Computed values

When RuBaAs (space group P4/nmm) is calculated with r²SCAN+D3(BJ), the density of states within about 0.2 eV of the Fermi level is 0.644 states/eV per atom, the shear modulus (Hill average) is 19.42 GPa, the Young's modulus (Hill average) is 49.02 GPa, the elastic constant C11 is 109.0 GPa, the elastic constant C12 is 25.53 GPa and the elastic constant C13 is 14.71 GPa. When ordered In0.5Al1.5SeTe2 (space group Imm2) (on the lattice of InSb3Se2Te4) is calculated with HSE06 (remark: doubtful: a control may not isolate what it is meant to, or may not be quite as described), the density of states within about 0.2 eV of the Fermi level is 0.357 states/eV per atom. When Pd3TaSi5 (space group Imm2) is calculated with MS-PBEl, the density of states within about 0.2 eV of the Fermi level is 0.436 states/eV per atom. When Nb2Fe3Co (space group R-3m) is calculated with AM05, the density of states within about 0.2 eV of the Fermi level is 1.518 states/eV per atom, the spin polarisation near the Fermi level is -20.06 % and the largest spin moment on one atom is 1.484 μB. When CoPt2AuGe2 (space group P-6m2) is calculated with PBEsol, the density of states within about 0.2 eV of the Fermi level is 0.643 states/eV per atom. Experimentally, MnPd3 (I4/mmm) has an ordered moment of 4.1 μB (tetragonal, for Mn, 77 K). We ran vdW-DF-C09 on D023 MnPd3 (space group I4/mmm) (remark: not the ground state) and found that its density of states within about 0.2 eV of the Fermi level is 0.940 states/eV per atom, its spin polarisation near the Fermi level is 7.32 % and its largest spin moment on one atom is 3.821 μB. We ran SCAN on Ti2Cr (space group I4/mmm) (-3% biaxial strain in the (001) plane) and found that its density of states within about 0.2 eV of the Fermi level is 1.584 states/eV per atom, its mean Fermi velocity is 2.466 10⁵ m/s, its energy relative to the unstrained cell is 24.56 meV/atom and its mean in-plane stress, positive in tension is -8.499 GPa. We ran PBEsol on L12 Ru3Nb (-1.2% uniaxial strain along [110]) and found that its density of states within about 0.2 eV of the Fermi level is 1.103 states/eV per atom, its mean Fermi velocity is 4.824 10⁵ m/s and its uniaxial stress, positive in tension is -4.448 GPa. When Nb4B2GeSe (space group P-6m2) is calculated with LAK, the density of states within about 0.2 eV of the Fermi level is 0.357 states/eV per atom. When Ir5Si3 (space group Cmmm) is calculated with r²SCAN-L, the density of states within about 0.2 eV of the Fermi level is 0.285 states/eV per atom. When PbPd3 (space group Pm-3m) is calculated with PBEsol+SOC, the density of states within about 0.2 eV of the Fermi level is 0.363 states/eV per atom. When ReV2S6 (space group Cm) (+1.5% uniaxial strain along [010]) is calculated with HSEsol+SOC, the density of states within about 0.2 eV of the Fermi level is 0.298 states/eV per atom. We ran r2SCAN on CuAgSn6 (space group R-3) and found that its density of states within about 0.2 eV of the Fermi level is 0.427 states/eV per atom. When SnAgPd (space group P4/nmm) (on the lattice of PdNiSn) is calculated with LDA, the density of states within about 0.2 eV of the Fermi level is 0.383 states/eV per atom. We ran PBEsol on Sc3Cu2Hg (space group P4/mmm) and found that its density of states within about 0.2 eV of the Fermi level is 0.736 states/eV per atom, its shear modulus (Hill average) is 43.14 GPa, its Young's modulus (Hill average) is 112.4 GPa, its elastic constant C11 is 133.1 GPa, its elastic constant C12 is 73.33 GPa and its elastic constant C13 is 76.41 GPa. We ran vdW-DF-C09 on RuCrSb2 (space group Pmc21) and found that its density of states within about 0.2 eV of the Fermi level is 0.516 states/eV per atom, its spin polarisation near the Fermi level is -23.45 % and its largest spin moment on one atom is 2.641 μB. When Hf2VSe3Te3 (space group P3m1) (on the lattice of Hf2TaSe3Te3) is calculated with rev-vdW-DF2, the density of states within about 0.2 eV of the Fermi level is 0.446 states/eV per atom, the spin polarisation near the Fermi level is 54.24 % and the largest spin moment on one atom is 1.342 μB. When Zr4LiC2Bi (space group P-6m2) is calculated with LDA, the density of states within about 0.2 eV of the Fermi level is 0.569 states/eV per atom. We ran HSE06 on SnTi3 (space group Pm-3m) (+1.12% shear strain between [110] and [001]) and found that its density of states within about 0.2 eV of the Fermi level is 0.839 states/eV per atom, its energy relative to the unstrained cell is 0.744 meV/atom and its shear stress is 1.178 GPa. We ran MVS on EuRbSe2 (space group R-3m) and found that its density of states within about 0.2 eV of the Fermi level is 0.601 states/eV per atom, its mean Fermi velocity is 1.547 10⁵ m/s, its spin polarisation near the Fermi level is 98.97 % and its largest spin moment on one atom is 6.199 μB. When NbSnS2Se2 (space group C2/m) (+3% shear strain between [010] and [001]) is calculated with rVV10, the density of states within about 0.2 eV of the Fermi level is 0.413 states/eV per atom, the energy relative to the unstrained cell is 2.335 meV/atom and the shear stress is 1.045 GPa. When V4CrMn (space group P4/mmm) (+2.4% biaxial strain in the (100) plane, other dimensions held) is calculated with r2SCAN, the density of states within about 0.2 eV of the Fermi level is 0.855 states/eV per atom and the mean in-plane stress, positive in tension is 11.55 GPa. When MoLiPO (space group Pmma) (+2.4% biaxial strain in the (100) plane, other dimensions held) is calculated with revTPSS, the density of states within about 0.2 eV of the Fermi level is 0.632 states/eV per atom. Experimentally, LaMnO3 (Pnma) has an ordered moment of 3.7 μB (for Mn). We ran PBEsol on lanthanum manganese oxide (space group P4/mbm) and found that its density of states within about 0.2 eV of the Fermi level is 0.245 states/eV per atom, its spin polarisation near the Fermi level is -21.36 % and its largest spin moment on one atom is 3.007 μB. We ran SCAN on ReMoTiSe6 (space group Cm) (-2.4% biaxial strain in the (010) plane) and found that its density of states within about 0.2 eV of the Fermi level is 0.224 states/eV per atom. We ran revTPSS on In3AgIr2Y3 (space group P-62m) and found that its density of states within about 0.2 eV of the Fermi level is 0.624 states/eV per atom. We ran r²SCAN+rVV10 on ZnGeSe (space group P3m1) and found that its density of states within about 0.2 eV of the Fermi level is 0.301 states/eV per atom and its mean Fermi velocity is 8.459 10⁵ m/s. When YSc4Ru5 (space group P4/mmm) is calculated with LDA (remark: doubtful), the density of states within about 0.2 eV of the Fermi level is 1.026 states/eV per atom. When Ir2Ta3 (space group P4/mmm) is calculated with SOGGA11, the density of states within about 0.2 eV of the Fermi level is 0.852 states/eV per atom. When L12 Ni3Sn (space group Pm-3m) is calculated with LDA (remark: doubtful: the average over energy may be far from the value at the Fermi level itself, and can even change the other way), the density of states within about 0.2 eV of the Fermi level is 0.705 states/eV per atom. We ran v2-sregTM on Mo4WNb2 (space group Fmm2) (+3.6% uniaxial strain along [010]) and found that its density of states within about 0.2 eV of the Fermi level is 0.561 states/eV per atom. When Sn4CdS2Te3 (space group I4/mmm) is calculated with r²SCAN+SOC, the density of states within about 0.2 eV of the Fermi level is 0.216 states/eV per atom.